* rhombohedral ordered Sn0.25Si0.25Ge0.5 (11-20) surface (space group R3m), H-passivated thin film, t = 6.3 Å: LDA electron affinity 3.6 eV